First-principles data

BaGe₃Se₄ (#6), neutral selenium vacancy defect (Vac_Se) (site 2 of 4), 32-site supercell, all Δμ = 0 relative to the elemental phases | optB88-vdW (remark: doubtful: it includes the strain energy of another functional's geometry) | formation energy E_f: 2.6 eV
SnPtS2Te2 (P3m1) | HSE06+D3(BJ) | electronic density of states near the Fermi level (within about 0.4 eV): 0.203 states/eV per atom | isotropic shear modulus μ (Hill approximation): 16.70 GPa | VRH Young's modulus: 44.67 GPa | elastic stiffness c11: 102.2 GPa | elastic stiffness c12: 62.19 GPa | elastic stiffness c13: 36.87 GPa
Cs₄AuHCl₂ (#10), bromine substitutional on chlorine (Br_Cl) (site 1 of 2), substituted fraction x = 1/8 | HSE06 hybrid DFT | theoretical widest gap in the density of states around EF: 3.275 eV | theoretical HOMO-LUMO gap: 3.275 eV
Pt₄NiCu₄, (001) slab, thickness ≈ 7 Å, indices referred to the ordered cell | DFT (PBEsol) | electronic density of states near the Fermi level (within about 0.2 eV): 1.070 states/eV per atom
FeSi-type RuSi (P213), Se substituting for Si, 1 in 16 | r2SCAN meta-GGA | cell parameter a: 4.728 Å | average of the 13 shortest interatomic distances from the doping site: 2.780 Å | per-atom volume change ΔV/V0: 1.467 %
Sr₂Y₂Cu₂SeSTe₄ (#38) | r2SCAN meta-GGA | absorption edge at α = 10 μm⁻¹: 2.529 eV | reflectivity R(λ = 589 nm): 29.04 % | refractive index at 589 nm: 3.312 | optical extinction coefficient at a wavelength of 589 nm: 0.277 | refractive index at 193 nm: 2.065 | optical extinction coefficient at a wavelength of 193 nm: 2.026
Hf₂Co₁₂Si₇ (#174), neutral hafnium vacancy defect (Vac_Hf) (18-fold site), 42-site supercell, all Δμ = 0 relative to the elemental phases | DFT-LDA (remark: doubtful: it includes the strain energy of another functional's geometry) | formation energy E_f: 4.8 eV
L12 MnPt₃, nickel substitutional on platinum (Ni_Pt), substituted fraction x = 1/24 | HSE06 hybrid DFT | electronic density of states near the Fermi level (within about 0.4 eV): 0.462 states/eV per atom | spin polarization near the Fermi level: 3.66 % | total spin magnetic moment of the cell: 41.17 μB | largest local spin magnetic moment μ_spin: 4.346 μB
CoSn₂ (101) surface (#140), 8.2 Å slab | DFT (PBEsol) | specific surface energy: 0.9 J/m2
TlIn₂N₃O₆ (#5) | MACE-MPA-0 (machine-learned potential) (remark: doubtful: it relaxed to a cell whose proportions differ from the given one's by over 8%) | θD from the mean sound velocity: 122.9 K
KMnSbI₆ (112̄0) surface (#149), 7.6 Å slab | r2SCAN meta-GGA | magnetic moment per atom: 0.6 Bohr magnetons per atom
ZnAl₆SnN₈ (#111), lead substitutional on aluminum (Pb_Al) (site 3 of 3), substituted fraction x = 1/12 | HSE06 hybrid DFT (remark: doubtful: the k-mesh, or the interpolation on it, may be too coarse) | theoretical widest gap in the density of states around EF: 1.592 eV | total spin magnetic moment of the cell: 0.500 μB | largest local spin magnetic moment μ_spin: 0.084 μB
SnBGe₁₀ (#1), two dopants in close proximity | GFN1-xTB (tight binding) | pairwise interaction energy ΔE_int (positive = repulsive): -0.253 eV
AuSn3 (C2), neutral Sn-on-Au antisite, 32-atom cell | DFT (PBEsol) | mean radial displacement of the defect's first coordination shell (positive outward): 0.164 Å | greatest distance moved by any host atom: 0.259 Å
Ir₂PdSn₄ (#166), cadmium substitutional on tin (Cd_Sn) (6-fold site), substituted fraction x = 1/16 | HSE06 hybrid DFT | electronic density of states near the Fermi level (within about 0.4 eV): 0.355 states/eV per atom
Nb2Ir2In (P4/mbm), (100) surface, 11.5 Å film | rev-vdW-DF2 | electronic density of states near the Fermi level (within about 0.2 eV): 0.821 states/eV per atom
Sn₅Ge₃Si₄ (#1), neutral germanium vacancy defect (Vac_Ge) (next to 1 Ge, 2 Si and 1 Sn), 24-site supercell | r²SCAN+SOC | theoretical HOMO-LUMO gap: 0.000 eV
Hf₃Si₂ (#127), platinum substitutional on silicon (Pt_Si), substituted fraction x = 1/12 | vdW-DF-cx | electronic density of states near the Fermi level (within about 0.4 eV): 0.707 states/eV per atom
ordered Si₁.₅Ge₀.₅C (#8) | DFT (PBEsol) | volume per atom: 13 Å³ per atom
SrCa₅Ga₄P₈ (#5) | DFT-LDA | me*: 0.37 m_e
Mg₃V₂O₈ (0001) surface (#166), 9.1 Å slab | LDA+U | electron affinity (EA): 5.6 eV
Ta3W4Mo (P4/mmm), (110) surface, 6.8 Å film | DFT (PBEsol) | specific surface energy: 3.4 J/m2
ordered Ba₂Si₀.₅Ge₀.₅ (112̄0) surface (#166), 8.3 Å slab | r2SCAN meta-GGA | mean nearest-neighbor separation: 3.377 Å | film thickness t from the outermost nuclear positions: 5.585 Å | shortest interatomic distance d_min: 3.335 Å
CaLaPTe (#160) | DFT-LDA | me*: 0.35 m_e